Simulation summary

## AgTlBr2Cl2 (space group Cm)
HSE06+D3 results
mean distance d_avg of the 6 nearest atoms from the Ag site: 2.835 Å

## Ti4InCN2 (space group P-6m2)
MACE-MPA-0 (machine-learned potential) results
formation energy from the elements: -1.10 eV atom⁻¹